First-principles data

Within r2SCAN0, Ge1 N4 O2 Si2 Ti1 (space group P1, No. 1) (remark: doubtful: it includes the strain energy of another functional's geometry) is found to have an energy of mixing from GeSiN2O and TiSiN2O in the Cc structure of 10.15 meV/atom.